First-principles data

compound & case & functional & remark & log10 of the bimolecular rate constant in cm³/(molecule·s) at 100 °C (high-pressure limit) & log10 of the bimolecular rate constant in cm³/(molecule·s) at 200 °C (high-pressure limit) & log10 of the bimolecular rate constant in cm³/(molecule·s) at 300 °C (high-pressure limit) & log10 of the bimolecular rate constant in cm³/(molecule·s) at 400 °C (high-pressure limit) \\
\hline
HfI$_{4}$ + Si$_{2}$Cl$_{6}$ → Hf(SiCl$_{3}$)I$_{3}$ + SiCl$_{3}$I (silylation, gas phase) & - & transition-state theory with Eckart tunneling on ωB97M-V//ωB97X-D3(BJ) & not checked against measurements & -41.9 & -36.4 & -32.7 & -30.2 \\
gas-phase ligand exchange Cu(hfac)(cod) + AlH3 → CuH(cod) + AlH2(hfac) & cod: 1,5-cyclooctadiene, hfac: hexafluoroacetylacetonate & transition-state theory with Eckart tunneling on PW6B95-D3(BJ)//ωB97X-D3(BJ) & not checked against measurements; in ωB97M-V at 300 °C it's limited by collisions, so only an upper bound; overstated, as the saddle lies below the reactants & -9.4 & -9.3 & -9.3 & -9.3 \\